Ni3Pb4 (C2/m, monoclinic) / r2SCAN / density: 11.91 g/cm3 / mean nearest-neighbour distance: 2.656 angstrom / unit-cell parameter a: 12.73 angstrom / length of lattice vector b: 4.169 angstrom / lattice parameter c: 5.460 angstrom / β (conventional cell): 104.8 deg
Cd6S3SeTe2 (Cm, monoclinic) / LDA (remark: doubtful: it includes the strain energy of another functional's geometry) / ΔHf: -0.50 eV atom⁻¹
Pt2NiSi3 (R3m), -3% biaxial strain in the (11-20) plane, other dimensions held / HSE06 / density of electronic states g(E) within roughly 0.2 eV on either side of the Fermi level: 0.277 states/eV per atom / strain energy: 35.18 meV atom⁻¹ / mean biaxial stress (tension positive): -13.26 GPa
TiTaWCo (F-43m, cubic) / TM / ΔHf: -0.11 eV atom⁻¹
AgInAl5 (P4/mmm, tetragonal) / PET-MAD-S 1.6 (machine-learned potential) / volume per atom: 19.0 A^3/atom
Co3Ga2Al2 (R-3m, rhombohedral) / PBEsol+DMFT / largest local d moment surviving at long times in the paramagnet: 0.214 μ_B / largest instantaneous d-shell magnetic moment: 1.339 μ_B / quasiparticle mass enhancement: 1.395
CaGdPTe (R3m, rhombohedral) / r2SCAN / ΔHf: -1.75 eV atom⁻¹
V4GaGe (P4/mmm, tetragonal) / PBEsol (remark: doubtful: two programs disagree under PBEsol) / 589 nm extinction coefficient: 2.872
Co2Cu (I4/mcm, tetragonal) / PBEsol / density of electronic states g(E) within roughly 0.2 eV on either side of the Fermi level: 1.106 states/eV per atom / electron spin polarization in an energy window around EF: -70.49 % / highest spin magnetic moment among all atomic sites: 1.685 μ_B
Ni4S (P-42_1c, tetragonal) / r2SCAN / volume per atom: 10.9 A^3/atom
TiNiAl6 (C2/m), C2/m order with 83% unlike pairs / LDA / computed VBM–CBM gap: 0.00 eV
TiCo (Pm-3m, cubic), uniaxially strained by -3.6% along [111] / BEEF-vdW / strain energy: 11.10 meV atom⁻¹ / uniaxial stress (tension positive): -7.323 GPa